Calculations on V substituting for In in phi-AgIn2 (space group I4/mcm) (1 in 16) with MACE-MPA-0 (machine-learned potential) yield a substitution energy of 1.42 eV.
With LDA, we obtain for a neutral Zn-on-Cd antisite in MgCdZn2Te4 (space group Pm) (32-atom cell) a calculated largest spacing between adjacent energy levels near the Fermi level of 0.926 eV and a calculated highest occupied to lowest unoccupied eigenvalue gap of 0.926 eV.
With TM, we obtain for a neutral vacancy on the germanium sublattice (V_Ge) (4-fold site) in Sr₂Ir₄AlGe₃ (space group P4̄m2) (30-site supercell) a density of states N(E) averaged over approximately E_F ± 0.4 eV of 0.397 states/eV per atom.
Calculations on CaLaCo₄P₄ (space group P4/mmm) with SevenNet-0 (machine-learned potential) yield a Hill shear modulus of 35.63 GPa, a Young's modulus (Voigt–Reuss–Hill average) of 94.30 GPa, an elastic stiffness constant C11 of 176.9 GPa, an elastic stiffness constant C12 of 67.00 GPa, an elastic stiffness constant C13 of 71.45 GPa and an elastic stiffness constant C33 of 85.29 GPa.
Calculations on a (010) film of CuP4 (about 7 Å thick) with BEEF-vdW yield a WF of 5.33 eV.
With HSE06, we obtain for phosphorus on the carbon site (P_C) (site 2 of 2) in LiC₂O₂ (space group C2/m) (sublattice concentration 1/20) an a of 7.624 Å, a unit-cell parameter b of 9.515 Å, a length of lattice vector c of 3.377 Å, an average distance from the dopant atom to the nearest neighboring atom of 1.513 Å and a change in average atomic volume of 3.507 %.
Calculations on neutral zirconium on the hafnium site (Zr_Hf) in Ca₂HfZrSb₄ (space group P2/m) (32-site supercell) with WC yield a density of states N(E) averaged over approximately E_F ± 0.4 eV of 0.278 states/eV per atom.
Calculations on a 2D slab of Pt₅Se₇Te₃ (space group Cm) (thickness 1 layer) with rVV10 yield a formation energy of -0.19 eV per atom.
Calculations on Zr₆Mn₇ (space group R3̄m) with PBEsol yield an elastic stiffness constant C33 of 248.3 GPa, an elastic stiffness constant C44 of 33.60 GPa, a polycrystalline Poisson's ratio ν (Hill average) of 0.421, a longitudinal wave velocity of the polycrystalline aggregate of 5.199 km s⁻¹, a speed of sound (shear waves, polycrystal) of 1.922 km s⁻¹ and a θ_D^el of 262.4 K.
With HSE06, we obtain for gold on the titanium site (Au_Ti) in B11 TiAg (space group P4/nmm) (sublattice concentration 1/16) a substitution energy of 0.65 eV.
Calculations on CuS2C2O6F6 (space group P-1) with r2SCAN+D4 yield a magnetic moment per atom of 0.06 Bohr magnetons per atom.
With PET-MAD-S 1.6 (machine-learned potential), we obtain for the (100) surface plane of Ca₂Pd₂Bi (space group P4/mbm) (3.9 Å thick) an E_surf of 0.86 J m⁻².